Simulation summary

We ran r2SCAN+D3(BJ) on C6H16Cu2N2O12 (P-1) (at 1.5 GPa) (remark: without LO-TO splitting) and found that its highest Γ-point phonon frequency is 3525 cm^-1. We ran PET-OMat-S (machine-learned potential) on tetragonal U2OsC2 (I4/mmm, #139) ((001)-plane biaxial strain: +3.6%) (remark: without LO-TO splitting) and found that its highest Γ-point phonon frequency is 638 cm^-1. When orthorhombic Zr2NbSb (Ama2, #40) is calculated with PET-OMAD-S (machine-learned potential) (remark: without LO-TO splitting), the highest Γ-point phonon frequency is 234 cm^-1. When rhombohedral NaBrF6 (R-3m, #166) is calculated with AM05 (remark: without LO-TO splitting), the highest Γ-point phonon frequency is 547 cm^-1.